In2SnF4 (I4/mmm, #139) | vdW-DF-cx | formation energy: -2.04 eV/atom
Na2Ga2SeTe3 (C2) | r²SCAN+D3(BJ)+SOC | formation energy: -0.77 eV/atom
C15 CaRh2 | HSE06 hybrid DFT | formation energy: -0.46 eV/atom
W3VC2Si2 (P3m1, #156) | PBEsol+SOC (remark: doubtful: it includes the strain energy of another functional's geometry) | formation energy: -0.13 eV/atom
In3Ga3As2Bi4 (Pmm2, #25) | HSE06 hybrid DFT (remark: doubtful: it includes the strain energy of another functional's geometry) | formation energy: -0.12 eV/atom
CdMgPt2Al (I-4m2, #119) | r2SCAN meta-GGA | formation energy: -0.64 eV/atom
Mg5HgSe4Te2 (P3m1, #156) | DFT (PBEsol) | formation energy: -0.91 eV/atom
Pb2ClF5 (I4mm, #107) | DFT (PBEsol) | formation energy: -1.87 eV/atom
Ag7In (Fm-3m) | PET-MAD-S 1.6 (machine-learned potential) | formation energy: 0.00 eV/atom
ZrNb2C2 (Immm, #71) | HSE06 hybrid DFT | formation energy: -0.82 eV/atom
NaK3ZrSe4 (P-43m, #215) | PET-OMat-S+D3(BJ) (machine-learned potential) | formation energy: -0.99 eV/atom
Mg3AgCu2 (P4/mmm, #123) | r2SCAN meta-GGA | formation energy: -0.10 eV/atom
B3N2P (P3m1, #156) | RPA@r²SCAN | formation energy: -0.53 eV/atom
MgCdHg2S4 (Pm) | PET-MAD-S 1.6 (machine-learned potential) | formation energy: -0.73 eV/atom
RbBaAgVSe4 (I-4, #82) | r²SCAN+rVV10 | formation energy: -1.15 eV/atom
K2HgSe (Fm-3m, #225) | WC | formation energy: -0.75 eV/atom